Simulation summary

Compound  Symmetry  measured  Theory  Theoretical Eg [eV]
monoclinic indium sulphide (In₂S₃)  Cm, No. 8  In2S3 (β, I41/amd): band gap = 2.0 eV  HSE06  1.88